DFT results

Compound & Symmetry & System & Functional & Result & lab value \\
\hline
4Ha-niobium(IV) selenide & - & - & rev-vdW-DF2 & DOS within ~0.4 eV of E$_F$ 0.735 states/eV per atom & - \\
Ni$_5$Sn & #155 & no spin & HSE06 & DOS within ~0.4 eV of E$_F$ 0.783 states/eV per atom; ΔE relative to the ferromagnetic (FM) start 210.0 meV per Ni atom & - \\
Ti$_3$Se$_5$ & #15 & +3.6% uniaxial strain along [010] & TM & DOS within ~0.4 eV of E$_F$ 0.719 states/eV per atom & - \\
Sr$_3$MnN$_3$ & #176 & +1% biaxial strain in the (0001) plane, other dimensions held & r2SCAN & DOS within ~0.4 eV of E$_F$ 0.404 states/eV per atom; largest single-site spin moment (m$_{max}$) 1.397 Bohr magnetons; strain energy per atom 0.996 meV/atom; average in-plane stress (tensile positive) 1.134 GPa & - \\
TiNbAlC & #164 & P-3m1 order with 17% unlike pairs & PBEsol & DOS within ~0.4 eV of E$_F$ 0.361 states/eV per atom; energy per atom referenced to the P-3m1-ordered phase with 0% unlike pairs -8.672 meV/atom & - \\
Hf$_4$ZrS$_9$Te & #156 & +0.5% biaxial strain in the (0001) plane & SCAN+rVV10 & DOS within ~0.4 eV of E$_F$ 0.184 states/eV per atom & - \\
Hf$_3$TaAl$_2$C$_2$ & #187 & - & HSE06 & DOS within ~0.4 eV of E$_F$ 0.237 states/eV per atom & - \\
Hf3SnSe7Te & P3m1 & - & HSE06 & DOS within ~0.4 eV of E$_F$ 0.093 states/eV per atom & - \\
GeSeS & #127 & - & LAK & DOS within ~0.4 eV of E$_F$ 0.055 states/eV per atom & - \\
VRu$_2$Ga & #123 & - & vdW-DF-cx & DOS within ~0.4 eV of E$_F$ 0.516 states/eV per atom & - \\
MnB$_2$ (manganese diboride) & #191 & - & r2SCAN & DOS within ~0.4 eV of E$_F$ 0.108 states/eV per atom; largest single-site spin moment (m$_{max}$) 2.985 Bohr magnetons & ordered moment 2.6 μB (for Mn, 77 K) \\
Bi$_3$RuMn$_2$O$_9$ & #12 & - & BLYP & DOS within ~0.4 eV of E$_F$ 0.368 states/eV per atom; spin polarization P close to the Fermi level -3.57 %; largest single-site spin moment (m$_{max}$) 3.477 Bohr magnetons & - \\
WSi$_2$ (tungsten silicide) & #62 & -0.8% biaxial strain in the (001) plane & HSE06 & DOS within ~0.4 eV of E$_F$ 0.069 states/eV per atom; strain energy per atom 2.758 meV/atom; average in-plane stress (tensile positive) -3.975 GPa & - \\
Pd$_3$Se$_4$ & #227 & on the lattice of Mn3Se4 & MS2 & DOS within ~0.4 eV of E$_F$ 0.506 states/eV per atom & - \\
W$_3$GaC$_2$ & #194 & - & HSE06 & DOS within ~0.4 eV of E$_F$ 0.470 states/eV per atom & - \\
MgCoNi3O8 & R-3m & - & PBEsol & DOS within ~0.4 eV of E$_F$ 0.678 states/eV per atom; G$_H$ 58.24 GPa; E$_{VRH}$ 148.3 GPa; second-order elastic constant C$_{11}$ 306.3 GPa; second-order elastic constant C$_{12}$ 105.4 GPa; second-order elastic constant C$_{13}$ 47.21 GPa & - \\